Calculated properties

ordered CdS0.75Te0.25 (P3m1) by PET-OMAD-S (machine-learned potential) (remark: without LO-TO splitting) -> highest-frequency Γ mode without LO–TO splitting 290 cm⁻¹
CuGaW2O6 (R3), +1.6% biaxial strain in the (0001) plane by rev-vdW-DF2 -> DOS near EF (about ±0.2 eV) 0.555 states/eV per atom
Sn2Si (C2/m) by GGA-PBEsol (remark: doubtful: it relaxed to a cell whose proportions differ from the given one's by over 8%) -> V/N 29 Å³/atom
ZrHf2NbN4 (P4/mmm) by HSE06 (remark: doubtful: it includes the strain energy of another functional's geometry) -> formation enthalpy -1.6 eV per atom
Mg3Co4Si4 (I-43m) by GGA-PBEsol -> DOS near EF (about ±0.4 eV) 0.421 states/eV per atom
LiCu3 (Pm-3m), under +1.2% shear between [110] and [001] by vdW-DF2 (remark: without LO-TO splitting) -> highest-frequency Γ mode without LO–TO splitting 350 cm⁻¹
MgSc2SiO6 (R3) by r²SCAN (remark: doubtful) -> hole effective mass (harmonic mean over directions) 2.062 mₑ
CdAlBiS (R3m), on the lattice of CdAlSbS by r²SCAN -> theoretical energy gap 0.0 eV
MgAg2SiS4 (I-42m) by PET-OMAD-S (machine-learned potential) -> elastic tensor component C44 23.93 GPa, Poisson's ratio (Hill) 0.372, longitudinal wave speed cL in a polycrystal 4.759 km s⁻¹, polycrystalline shear wave velocity 2.148 km s⁻¹, Debye temperature from elastic constants 261.0 K
Sr2RuBO6 (Fm-3m) by r²SCAN (remark: not the ground state) -> formation enthalpy -1.9 eV per atom
Rb3TeF (Pm-3m) by WC -> theoretical direct gap Eg,dir 2.080 eV
NaHHfF6 (P1) by GGA-PBEsol -> effective mass of electrons 0.61 mₑ
Rb4SSe (P4/mmm), +0.5% biaxial strain in the (001) plane by GGA-PBEsol -> total (electronic + ionic) dielectric constant 6
TaWSi2C4 (P3m1) by GGA-PBEsol (remark: without LO-TO splitting) -> highest-frequency Γ mode without LO–TO splitting 814 cm⁻¹
tetragonal LaVO4, under 4.5 GPa pressure by HSE06 -> theoretical direct gap Eg,dir 4.719 eV
ThSi2-type YSi2, -3% uniaxial deformation along [100] by HSE06 -> theoretical energy gap 0.0 eV; vs observed: unstrained YSi2 (phase not stated): band gap = 0 eV (metallic, no gap)